{"formula": "Mg2PtAg", "sg": "Fm-3m, no. 225", "xc": "DFT-PBEsol", "electron-phonon coupling strength λ": 0.246, "electron MFP at 300 K [nm]": 21.92}
{"formula": "SrYAl4", "sg": "F-43m, no. 216", "case": "+0.5% biaxial strain in the (110) plane", "xc": "DFT-r2SCAN", "mass per unit volume [g/cm^3]": 3.613, "mean nearest-neighbor separation [Å]": 2.997, "shortest Al–neighbor distance in the first coordination shell [Å]": 2.822, "longest Al–X distance (X = first-shell neighbor) [Å]": 2.871, "lattice strain perpendicular to the (110) planes [%]": -0.270}
{"formula": "Pb4ZnSe2Te3", "sg": "R3m, no. 160", "case": "on the lattice of Pb4CdSe2Te3", "xc": "HISS", "calculated smallest valence-to-conduction band gap at the same k-point [eV]": 1.259}
{"formula": "PtCdAgZn", "sg": "P4mm", "xc": "DFT-r2SCAN", "density of states N(E) averaged over approximately E_F ± 0.2 eV [states/eV per atom]": 0.296, "free-carrier plasma energy averaged over all directions [eV]": 7.038, "in-plane Drude plasma frequency [eV]": 6.861, "Drude plasma frequency for light polarized along c [eV]": 7.380, "ρ × λ (directional average) [10⁻¹⁶ Ω m²]": 10.93, "resistivity–mean free path product in the basal plane [10⁻¹⁶ Ω m²]": 11.05}
{"formula": "Sr2Co6Al3Ga", "sg": "P-6m2, no. 187", "xc": "SevenNet-0 (machine-learned potential)", "polycrystalline transverse sound velocity [km/s]": 3.020, "Θ_D (elastic) [K]": 398.1}
{"formula": "TaNbC2", "sg": "P-6m2", "xc": "DFT-PBEsol", "lowest zone-center optical phonon frequency (negative if imaginary) [1/cm]": 206.7}
{"formula": "WCu4Al3", "sg": "I4/mmm", "xc": "SevenNet-l3i5 (machine-learned potential)", "ΔE_f [eV per atom]": -0.06}
{"formula": "MoV2C2", "sg": "R-3m, no. 166", "case": "on the lattice of TiV2C2", "xc": "DFT-PBEsol", "e-ph resistivity at 300 K (I ∥ ab) [uOhm cm]": 33.47, "c-axis resistivity due to electron-phonon scattering at 300 K [uOhm cm]": 24.24, "electron-phonon coupling strength λ": 0.962, "electron MFP at 300 K [nm]": 2.631}
{"formula": "BaPb3S4", "sg": "Cmmm, no. 65", "case": "-0.8% uniaxial strain along [010]", "xc": "DFT-r2SCAN", "calculated E_g [eV]": 1.16}
{"formula": "HfPd2", "sg": "Fddd", "xc": "DFT-PBEsol", "ΔE_f [eV per atom]": -0.82}
{"formula": "CdSnSe2", "sg": "P4/mmm", "xc": "DFT-r2SCAN", "density of states N(E) averaged over approximately E_F ± 0.4 eV [states/eV per atom]": 0.159, "Hill shear modulus [GPa]": 28.96, "VRH-averaged elastic modulus E [GPa]": 74.85, "maximum zone-centre vibrational frequency of the computational cell [1/cm]": 126.8, "alloy formation enthalpy from the Fm-3m parent compounds CdSe and SnSe [meV atom⁻¹]": 13.58, "Poisson's ratio from the Hill-averaged bulk and shear moduli": 0.292}
{"formula": "Y4AgGa", "sg": "P4/mmm, no. 123", "xc": "SCAN+rVV10", "calculated E_g [eV]": 0.00}
{"formula": "FrBr2", "sg": "C2/m, no. 12", "xc": "DFT-HSE06", "remark": "without LO-TO splitting", "ω_max(Γ) [1/cm]": 242}
{"formula": "HfSiC2", "sg": "P63mc, no. 186", "xc": "PET-OMAD-S+D3(BJ) (machine-learned potential)", "Hill shear modulus [GPa]": 59.11, "VRH-averaged elastic modulus E [GPa]": 159.5, "second-order elastic constant C11 [GPa]": 287.0, "second-order elastic constant C12 [GPa]": 109.3, "second-order elastic constant C13 [GPa]": 130.3, "second-order elastic constant C33 [GPa]": 272.6}
{"formula": "In2Al3As4P", "sg": "R3m, no. 160", "xc": "DFT-r2SCAN", "ΔE_f [eV per atom]": -0.51}
{"formula": "TlBiSTe", "sg": "R3m, no. 160", "case": "on the lattice of KBiSTe", "xc": "DFT-HSE06", "mean nearest-neighbor separation [Å]": 3.012, "average nearest-neighbor distance at the 6-coordinate Tl site [Å]": 3.388}